| formula | system | functional | maximum atom-resolved spin moment [μB] |
|---|---|---|---|
| MnBi2Te4 | sheet, two layers, parallel, Te over Bi | DFT-LDA | 4.007 |